DFT results

Task: estimate the LDA+U result for Sr2Mn2O5 in Pbam (spins alternating (100) planes) (remark: doubtful: it includes the strain energy of another functional's geometry).
Answer: energy referenced to the solution from a ferromagnetic initial guess 12.16 meV per Mn atom

Q: What does DFT-LDA give for LiMn$_{2}$Te$_{4}$ in Fd$\bar{3}$m (↑↓↑↓ spin stacking of (001) planes) (remark: doubtful: it includes the strain energy of another functional's geometry)?
A: The energy referenced to the solution from a ferromagnetic initial guess is -60.77 meV per Mn atom.

Q: What does vdW-DF-cx give for MnN$_{2}$Si in Pna2$_{1}$ (NM calculation) (remark: doubtful: it includes the strain energy of another functional's geometry)?
A: The energy referenced to the solution from a ferromagnetic initial guess is 811.3 meV per Mn atom.

Task: estimate the PW91 result for LaMnZn$_{2}$ in P4/mmm (↑↓↑↓ spin stacking of (100) planes) (remark: doubtful: it includes the strain energy of another functional's geometry).
Answer: energy referenced to the solution from a ferromagnetic initial guess 67.69 meV per Mn atom

Q: What does WC give for Mn4InAlB4 in Cmmm (no spin) (remark: doubtful: it includes the strain energy of another functional's geometry)?
A: The energy referenced to the solution from a ferromagnetic initial guess is 0.70 meV per Mn atom.

Task: estimate the DFT-LDA result for B$_{4}$Mn in Immm (NM calculation) (remark: doubtful: it includes the strain energy of another functional's geometry).
Answer: energy referenced to the solution from a ferromagnetic initial guess 16.56 meV per Mn atom

Task: estimate the GGA-PBEsol result for H$_{3}$KMn in Pm$\bar{3}$m (NM calculation).
Answer: energy referenced to the solution from a ferromagnetic initial guess 1336 meV per Mn atom

Task: estimate the WC result for CdMnSeTe in R3m (NM calculation) (remark: doubtful: it includes the strain energy of another functional's geometry).
Answer: energy referenced to the solution from a ferromagnetic initial guess 1526 meV per Mn atom

Q: What does r2SCAN meta-GGA give for alpha-MnTe in P6$_{3}$/mmc (NM calculation) (remark: doubtful: it includes the strain energy of another functional's geometry)?
A: The energy referenced to the solution from a ferromagnetic initial guess is 1464 meV per Mn atom.

Q: What does GGA-PBEsol give for alpha-MnO$_{4}$S (NM calculation)?
A: The energy referenced to the solution from a ferromagnetic initial guess is 2193 meV per Mn atom.

Q: What does LDA (VWN) give for CaMn$_{2}$Pb$_{2}$ in I4/mmm (↑↓↑↓ spin stacking of (110) planes) (remark: doubtful: it includes the strain energy of another functional's geometry)?
A: The energy referenced to the solution from a ferromagnetic initial guess is -37.81 meV per Mn atom.

Task: estimate the DFT-LDA result for CaMnN$_{2}$ in P6$_{3}$/mmc (NM calculation) (remark: doubtful: it includes the strain energy of another functional's geometry).
Answer: energy referenced to the solution from a ferromagnetic initial guess 283.1 meV per Mn atom